silicon in #227, ordered substitutional alloy with Ti occupying 1/16 of the Si sites, neutral Si15Ti supercell, space group F-43m, (111)[11-2] shear, all other stress components relaxed
functional: DFT (r2SCAN)
strain normal to the plane (at 1.4% shear strain): 0.0 %
strain normal to the plane (at 3.5% shear strain): 0.0 %
strain normal to the plane (at 7% shear strain): 0.0 %
strain normal to the plane (at 10.5% shear strain): 0.1 %
strain normal to the plane (at 14% shear strain): 0.1 %
strain normal to the plane (at 17.5% shear strain): 0.1 %